Computed values

Task: estimate the HSE06 hybrid DFT result for C14 TaCo2 in P63/mmc.
Answer: density of states within about 0.4 eV of the Fermi level 0.436 states/eV per atom, spin polarisation near the Fermi level 8.34 % and largest spin moment on one atom 2.211 μB

Task: estimate the DFT (PBEsol) result for Mg4Au3Bi in No. 166.
Answer: density of states within about 0.4 eV of the Fermi level 0.292 states/eV per atom, shear modulus (Hill average) 17.77 GPa, Young's modulus (Hill average) 48.82 GPa, elastic constant C11 121.9 GPa, elastic constant C12 58.61 GPa and elastic constant C13 45.36 GPa

Task: estimate the r2SCAN meta-GGA result for ZrTa2N in No. 129.
Answer: density of states within about 0.4 eV of the Fermi level 0.597 states/eV per atom

Q: What does DFT-LDA give for an As atom occupying a Ge lattice site (4-fold site) in Ca2Ir4InGe3 in No. 115 (16.7% As doping)?
A: The density of states within about 0.4 eV of the Fermi level is 0.444 states/eV per atom.

Q: What does HSE06 hybrid DFT give for a Pb atom occupying a Ga lattice site in ScPd2Ga in No. 225 (25% Pb doping)?
A: The density of states within about 0.4 eV of the Fermi level is 0.383 states/eV per atom.

Task: estimate the TM result for Hf3ZrTa2W2Si4 in No. 6.
Answer: density of states within about 0.4 eV of the Fermi level 0.274 states/eV per atom

Task: estimate the DFT (PBEsol) result for Hf2FeIr2CoGa2 in No. 115 (remark: doubtful).
Answer: density of states within about 0.4 eV of the Fermi level 0.427 states/eV per atom and spin polarisation near the Fermi level 2.25 %

Task: estimate the mBEEF result for BaAg2VSe4 in No. 23.
Answer: density of states within about 0.4 eV of the Fermi level 0.290 states/eV per atom, spin polarisation near the Fermi level 74.95 % and largest spin moment on one atom 1.520 μB

Q: What does HSE06 hybrid DFT give for a neutral Sc vacancy in Sc3Zr3FeBi2 in No. 189 (simulation box of 27 atoms)?
A: The density of states within about 0.4 eV of the Fermi level is 0.670 states/eV per atom.

Task: estimate the HSE06 hybrid DFT result for a neutral Ti vacancy in TiPt6Sn in No. 123 (simulation box of 32 atoms).
Answer: density of states within about 0.4 eV of the Fermi level 0.423 states/eV per atom

Task: estimate the HSE12s result for neutral O at an interstitial site in MoPd9Ag2 in No. 123 (simulation box of 24 atoms).
Answer: density of states within about 0.4 eV of the Fermi level 0.468 states/eV per atom

Q: What does optB88-vdW give for neutral H at an interstitial site in Zr6RuSn2 in No. 189 (simulation box of 27 atoms)?
A: The density of states within about 0.4 eV of the Fermi level is 0.972 states/eV per atom.

Task: estimate the r²SCAN+SOC result for InGa7N7As in Pm.
Answer: density of states within about 0.4 eV of the Fermi level 0.054 states/eV per atom

Q: What does DFT (PBEsol) give for MnFe5Al6 in No. 65?
A: The density of states within about 0.4 eV of the Fermi level is 1.067 states/eV per atom, the spin polarisation near the Fermi level is -49.18 % and the largest spin moment on one atom is 2.358 μB.

Q: What does DFT (PBEsol) give for neutral antisite Ta on the Ru sublattice in Ta3NbW2Ru2 in No. 25 (simulation box of 32 atoms)?
A: The density of states within about 0.4 eV of the Fermi level is 0.542 states/eV per atom.

Q: What does MGGAC give for TiV4W in No. 216?
A: The density of states within about 0.4 eV of the Fermi level is 1.441 states/eV per atom.

Task: estimate the HSE06 hybrid DFT result for Ba7ZrCa4Au4 in No. 42 (two dopants in close proximity).
Answer: density of states within about 0.4 eV of the Fermi level 0.829 states/eV per atom

Task: estimate the HISS result for Ag substituting for Mg in Mg2Pt6B in Fm-3m (1 in 8).
Answer: density of states within about 0.4 eV of the Fermi level 0.373 states/eV per atom

Q: What does r2SCAN meta-GGA give for a Cd atom occupying a Ti lattice site in Ti4O5 in No. 87 (6.25% Cd doping)?
A: The density of states within about 0.4 eV of the Fermi level is 0.390 states/eV per atom.

Q: What does r²SCAN+rVV10 give for a Bi atom occupying a Te lattice site in NbMoSe3Te in No. 164 (1 in every 6 substituted)?
A: The density of states within about 0.4 eV of the Fermi level is 0.419 states/eV per atom.

Q: What does DFT (PBEsol) give for Pb substituting for In in Mg2AuIn in P4/mmm (1 in 8)?
A: The density of states within about 0.4 eV of the Fermi level is 0.353 states/eV per atom.

Task: estimate the r²SCAN+rVV10+SOC result for Bi substituting for Mo in W2TiMoS8 in P3m1 (1 in 4).
Answer: density of states within about 0.4 eV of the Fermi level 0.230 states/eV per atom

Q: What does optB88-vdW give for a neutral Al vacancy (site 3 of 3) in Ca2PtPd3Al4 in No. 115 (simulation box of 30 atoms)?
A: The density of states within about 0.4 eV of the Fermi level is 0.448 states/eV per atom.

Task: estimate the HSE06 hybrid DFT result for a neutral Co-on-Ru antisite (site 2 of 2) in Ru3Rh2CoAl6 in Immm (24-atom cell).
Answer: density of states within about 0.4 eV of the Fermi level 0.200 states/eV per atom